DFT results

formula & case & functional & remark & result \\
\hline
InGaZnO₄ (amorphous) & O atom (bonded to 3 Ga at 1.85 to 1.99 Å), quenched, defect-free, sample ID 2 & r²SCAN & such values missed their lab check; a learned potential made the glass & quadrupole coupling C_Q of ¹⁷O -2.87 MHz; field-gradient asymmetry η 0.83 \\
amorphous In-Ga-Zn oxide (In:Ga:Zn = 2:1:2) & O atom (bonded to 2 Ga and 2 Zn; 2.53 Å from the defect) at interstitial H (charge -1; as a hydroxyl; nearest metals Zn at 2.4 Å, Ga at 2.5 Å, Ga at 2.6 Å, In at 2.8 Å and Ga at 2.8 Å) & LAK on r²SCAN geometries & such values missed their lab check; a learned potential made the glass; the structure isn't a minimum in HSE06; it may ionize in a larger cell; metals trap two of the electrons, and in HSE06 such forms are almost never as stable as charge +1; includes a lasting rearrangement of the glass & quadrupole coupling C_Q of ¹⁷O 2.54 MHz \\
amorphous phase of In-Ga-Zn-O with 4:2:3 cation stoichiometry & O atom (bonded to 1 In and 1 Ga at 1.79 to 2.01 Å), quenched, defect-free, sample ID 4 & r²SCAN with semicore states & such values missed their lab check; a learned potential made the glass; the sign means little, as η is near 1 & quadrupole coupling C_Q of ¹⁷O -5.14 MHz \\
non-crystalline In-Zn oxide of metal composition In:Zn = 1:5 & O atom (bonded to 1 In and 3 Zn at 1.92 to 2.16 Å), quenched, defect-free, sample ID 2 & HSE06 on r²SCAN geometries & such values missed their lab check; a learned potential made the glass & quadrupole coupling C_Q of ¹⁷O 2.58 MHz \\
amorphous phase of In-Ga-Zn-O with 3:1:1 cation stoichiometry & O atom (bonded to 1 In, 1 Ga and 1 Zn; 2.92 Å from the defect) at an O vacancy (charge +2; the missing O was bonded to 2 In and 2 Zn; nearest metals Zn at 2.2 Å, Zn at 2.7 Å, In at 2.9 Å, Ga at 3.1 Å and Ga at 3.1 Å) & HSE06 on r²SCAN geometries & such values missed their lab check; a learned potential made the glass & quadrupole coupling C_Q of ¹⁷O 6.19 MHz \\
amorphous phase of In-Ga-Zn-O with 1:4:1 cation stoichiometry & O atom (bonded to 1 In, 1 Ga and 2 Zn at 1.87 to 2.17 Å), quenched, defect-free, sample ID 2 & HSE06 on r²SCAN geometries & such values missed their lab check; a learned potential made the glass & quadrupole coupling C_Q of ¹⁷O -3.71 MHz \\
non-crystalline In-Ga oxide of metal composition In:Ga = 1:1 & O atom (bonded to 1 In and 2 Ga; 3.25 Å from the defect) at an O vacancy (charge 0; the missing O was bonded to 3 In; nearest metals In at 1.8 Å, In at 2.0 Å, In at 2.0 Å, Ga at 3.2 Å and In at 3.6 Å) & LAK on r²SCAN geometries & such values missed their lab check; a learned potential made the glass & quadrupole coupling C_Q of ¹⁷O 6.31 MHz \\
amorphous In2O3 & O atom (bonded to 4 In at 2.14 to 2.34 Å), defect-free, quenched sample 4 & r²SCAN with semicore states & such values missed their lab check; a learned potential made the glass & quadrupole coupling C_Q of ¹⁷O 2.20 MHz \\
amorphous phase of In-Ga-Zn-O with 2:2:1 cation stoichiometry & O atom (bonded to 1 In, 2 Ga and 1 Zn; 2.80 Å from the defect) at interstitial H (charge +1; as a hydroxyl; nearest metals Ga at 2.3 Å, Ga at 2.5 Å, Ga at 2.6 Å, In at 2.7 Å and In at 3.5 Å) & HSE06 on r²SCAN geometries & such values missed their lab check; a learned potential made the glass; includes a lasting rearrangement of the glass & quadrupole coupling C_Q of ¹⁷O -3.36 MHz \\
amorphous phase of In-Ga-Zn-O with 1:3:6 cation stoichiometry & O atom (bonded to 1 Ga and 3 Zn; 3.32 Å from the defect) at an O vacancy holding two H (charge 0; as two H on metals; the missing O was bonded to 1 Ga and 3 Zn; nearest metals Ga at 1.9 Å, Zn at 2.0 Å, Zn at 2.0 Å, Zn at 2.3 Å and Ga at 3.4 Å) & LAK on r²SCAN geometries & such values missed their lab check; a learned potential made the glass & quadrupole coupling C_Q of ¹⁷O -2.66 MHz \\
amorphous phase of In-Ga-Zn-O with 2:1:1 cation stoichiometry & O atom (bonded to 4 In at 2.07 to 2.63 Å), quenched, defect-free, sample ID 5 & r²SCAN & such values missed their lab check; a learned potential made the glass & quadrupole coupling C_Q of ¹⁷O 2.55 MHz; field-gradient asymmetry η 0.59 \\
amorphous phase of In-Ga-Zn-O with 3:1:2 cation stoichiometry & O atom (bonded to 2 In and 1 Ga; 2.86 Å from the defect) at an O vacancy holding one H (charge +1; as H on metal; the missing O was bonded to 3 In and 1 Zn; nearest metals Zn at 2.0 Å, In at 2.2 Å, In at 2.5 Å, In at 2.5 Å and In at 3.6 Å) & HSE06 on r²SCAN geometries & such values missed their lab check; a learned potential made the glass & quadrupole coupling C_Q of ¹⁷O 5.71 MHz \\
non-crystalline Ga-Zn oxide of metal composition Ga:Zn = 5:1 & O atom (bonded to 2 Ga and 1 Zn at 1.82 to 2.09 Å), quenched, defect-free, sample ID 2 & HSE06 on r²SCAN geometries & such values missed their lab check; a learned potential made the glass & quadrupole coupling C_Q of ¹⁷O 6.02 MHz \\
non-crystalline In-Zn oxide of metal composition In:Zn = 1:3 & O atom (bonded to 2 In and 1 Zn; to 2 In and 2 Zn without the defect; 2.30 Å from the defect) at an O vacancy holding one H (charge +1; as H on metal; the missing O was bonded to 3 In and 1 Zn; nearest metals Zn at 2.0 Å, In at 2.1 Å, In at 2.2 Å, In at 2.7 Å and Zn at 2.8 Å) & HSE06 on r²SCAN geometries & such values missed their lab check; a learned potential made the glass; the sign means little, as η is near 1 & quadrupole coupling C_Q of ¹⁷O 2.92 MHz \\
amorphous phase of In-Ga-Zn-O with 10:1:1 cation stoichiometry & O atom (bonded to 3 In and 1 Ga; 3.80 Å from the defect) at an O vacancy holding two H (charge 0; as two H on metals; the missing O was bonded to 4 In; nearest metals In at 2.1 Å, In at 2.2 Å, In at 2.3 Å, In at 2.3 Å and In at 3.4 Å) & LAK on r²SCAN geometries & such values missed their lab check; a learned potential made the glass & quadrupole coupling C_Q of ¹⁷O -1.39 MHz \\
amorphous phase of In-Ga-Zn-O with 1:3:2 cation stoichiometry & O atom (bonded to 2 Ga and 1 Zn at 1.83 to 2.01 Å), quenched, defect-free, sample ID 4 & r²SCAN & such values missed their lab check; a learned potential made the glass & quadrupole coupling C_Q of ¹⁷O 3.61 MHz; field-gradient asymmetry η 0.55 \\